Simulation summary

HSE run on MoNb₇C₄ in No. 156 finished: ΔEf = -0.6 eV atom⁻¹
GGA-PBEsol run on Nb₂W₅Ta in No. 139 finished: average DOS within approximately ±0.2 eV of the Fermi level = 0.448 states/eV per atom, shear modulus (VRH average) = 112.2 GPa, Hill Young's modulus EH = 295.8 GPa, elastic modulus C11 = 449.5 GPa, elastic modulus C12 = 182.9 GPa, elastic modulus C13 = 183.2 GPa
GGA-PBEsol run on BiLu₂SbO₆ in No. 146, -0.5% biaxial strain in the (0001) plane finished: energy relative to the unstrained structure = 0.395 meV per atom, avg. in-plane stress (+ = tension) = -0.843 GPa
r²SCAN run on ordered Ta₀.₆Nb₀.₄ in No. 139 finished: mean atomic volume = 18 Å^3/atom